First-principles data

According to r2SCAN, the (110) surface of Cr3CAs (space group Cmcm) (11.2 Å film) (remark: not the ground state; doubtful) has an average distance from each atom to its closest neighbor of 2.060 Å, a height difference between the highest and lowest nuclei in the film of 11.27 Å and a smallest interatomic separation of 1.876 Å. According to r2SCAN, the (001) surface of wolframite-type FeMoO4 (space group P2/c) (9.8 Å film) has an average distance from each atom to its closest neighbor of 1.835 Å, a height difference between the highest and lowest nuclei in the film of 10.06 Å and a smallest interatomic separation of 1.692 Å. According to r2SCAN, the (1 1 0) surface plane of IrRhAl₂ (space group Fm3̄m) (d_slab = 8.4 Å) has an average distance from each atom to its closest neighbor of 2.535 Å, a height difference between the highest and lowest nuclei in the film of 6.468 Å and a smallest interatomic separation of 2.490 Å. According to HSE06, the (112̄0) surface plane of KNCO (space group R3m) (d_slab = 10.4 Å) has an average distance from each atom to its closest neighbor of 1.580 Å, a height difference between the highest and lowest nuclei in the film of 8.286 Å and a smallest interatomic separation of 1.180 Å. According to r2SCAN, the (101̄0) surface plane of Zr₆Al₂P (space group P6̄2m) (d_slab = 13.0 Å) has an average distance from each atom to its closest neighbor of 2.772 Å, a height difference between the highest and lowest nuclei in the film of 11.24 Å and a smallest interatomic separation of 2.653 Å. At the PBEsol level, the (0 1 0) surface plane of Ba₃Ag₄Sn₂ (space group C2/m) (d_slab = 9.6 Å) shows an average distance from each atom to its closest neighbor of 2.941 Å, a height difference between the highest and lowest nuclei in the film of 7.528 Å and a smallest interatomic separation of 2.706 Å. At the r2SCAN level, the (1 0 0) surface plane of YRhAu₂ (space group I4̄m2) (d_slab = 8.3 Å) shows an average distance from each atom to its closest neighbor of 2.785 Å, a height difference between the highest and lowest nuclei in the film of 6.491 Å and a smallest interatomic separation of 2.712 Å. According to HSE06, the (100) surface of Cu2AlBSe4 (space group I-4) (8.1 Å film) has an average distance from each atom to its closest neighbor of 2.152 Å, a height difference between the highest and lowest nuclei in the film of 8.682 Å and a smallest interatomic separation of 1.878 Å. According to PBEsol, a film, in (001) orientation, of Ir₂In₅ (around 11 angstroms thick, outermost indium swapped out for gallium) has an average distance from each atom to its closest neighbor of 2.633 Å, a thickness between the outermost atoms of 10.47 Å and a first-neighbor distance from a substitutional site to the film's host atoms of 2.613 Å. At the PBEsol level, the (1 1 0) surface plane of FeCoGaSi (space group F4̄3m) (d_slab = 3.9 Å) shows an average distance from each atom to its closest neighbor of 2.386 Å, a height difference between the highest and lowest nuclei in the film of 2.733 Å and a smallest interatomic separation of 2.334 Å. At the PBEsol level, the (112̄0) surface plane of wurtzite MnTe (d_slab = 8.9 Å) (remark: not the ground state) shows an average distance from each atom to its closest neighbor of 2.670 Å, a height difference between the highest and lowest nuclei in the film of 7.038 Å and a smallest interatomic separation of 2.651 Å. At the PBEsol level, the (0001) surface plane of Cr₃Fe (space group R3̄m) (d_slab = 5.6 Å) (remark: doubtful) shows an average distance from each atom to its closest neighbor of 2.325 Å, a height difference between the highest and lowest nuclei in the film of 4.628 Å and a smallest interatomic separation of 2.292 Å. At the HSE06 level, the (1 0 0) surface plane of ordered InP₀.₄As₀.₆ (space group I4̄m2) (d_slab = 6.4 Å) shows an average distance from each atom to its closest neighbor of 2.586 Å, a height difference between the highest and lowest nuclei in the film of 4.812 Å and a smallest interatomic separation of 2.532 Å. According to r2SCAN, the (110) surface of Y3ScIn4 (space group P4/mmm) (5.1 Å film) has an average distance from each atom to its closest neighbor of 3.193 Å, a height difference between the highest and lowest nuclei in the film of 3.023 Å and a smallest interatomic separation of 3.091 Å. At the PBEsol level, the (112̄0) surface plane of YCo₂Zn (space group R3m) (d_slab = 8.0 Å) shows an average distance from each atom to its closest neighbor of 2.427 Å, a height difference between the highest and lowest nuclei in the film of 6.290 Å and a smallest interatomic separation of 2.187 Å. According to HSE06, the (100) surface of In2PSb (space group C2) (10.9 Å film) has an average distance from each atom to its closest neighbor of 2.613 Å, a height difference between the highest and lowest nuclei in the film of 9.671 Å and a smallest interatomic separation of 2.512 Å.